Simulation summary

When hexagonal molybdenum dinitride (MoN2) (P6_3/mmc) (at 5 GPa) is calculated with DFT (PBEsol), the mean atomic volume is 9.2 Å³ per atom.

When triclinic Y4Sc2WO12 (P1) is calculated with DFT (PBEsol), the mean atomic volume is 12.6 Å³ per atom.